Computed values

1. wurtzite BeO (space group P63mc), C_Be defect: r²SCAN with HSE06 band edges (remark: a further charge may be stable) maximum stable charge state, q_max 2 e, lowest stable charge state -4 e